Crystal, Symmetry, Case, Method, Calculated band-gap energy [eV]
GeSc2Te4, "I-4m2, no. 119", "(100) surface plane, 5.8 Å film", rSCAN, 0.94